formula & symmetry & method & modulus of elasticity in shear [GPa] & Young's modulus (Y) [GPa] \\
\hline
Ti3Se4 & P63/m & r2SCAN meta-GGA & 41 & 99 \\
Ca2CuZn2P3 & P63/mmc & r2SCAN meta-GGA & 53 & 129 \\
VMo2O6 & P42/mnm & r2SCAN meta-GGA & 125 & 324 \\
La3Te4 & I-43d & DFT (PBEsol) & 29 & 75 \\
YRh4Ge6 & I-42m & r2SCAN meta-GGA & 63 & 166 \\
Hg8Cd3RuTe12 & P1 & r2SCAN+rVV10 & 11 & 31 \\
RbCO2N6 & P-1 & r2SCAN meta-GGA & 7 & 19 \\
MgTi3O6 & R-3 & r2SCAN+U & 90 & 225 \\
ordered HgSe0.5S0.5 & P-4m2 & r2SCAN meta-GGA & 13 & 35 \\
TlIn5S7 & P21/m & r2SCAN meta-GGA & 23 & 59 \\
LaNi2Al5 & Immm & r2SCAN meta-GGA & 67 & 165 \\
GaSbO4 & Cmmm & DFT (PBEsol) & 99 & 253 \\
Sc3GeTe2 & P-3m1 & r2SCAN+rVV10 & 45 & 111 \\
BaRh2P2 & I4/mmm & r2SCAN meta-GGA & 49 & 126 \\
TiTc2 & I4/mmm & r2SCAN meta-GGA & 118 & 305 \\
K3Ho(PO4)2 & P21/m & r2SCAN meta-GGA & 36 & 90 \\
Ba15CuHf16O48 & I4mm & DFT (PBEsol) & 99 & 248 \\
ZrNb2Tc & Immm & r2SCAN meta-GGA & 72 & 190 \\
Cu4SiP8 & I41/a & r2SCAN meta-GGA & 61 & 150 \\
Cr8Ru & I4/mmm & DFT (PBEsol) & 125 & 322 \\
DyHf4Ru5 & P4/mmm & r2SCAN meta-GGA & 95 & 243 \\
Mg(CH5N3)6(BH4)2 & R-3 & r2SCAN+rVV10 & 5 & 14 \\
BaAu2Zn2 & I4/mmm & r2SCAN+rVV10 & 15 & 41 \\
CaHoCd4 & P6/mmm & r2SCAN meta-GGA & 31 & 76 \\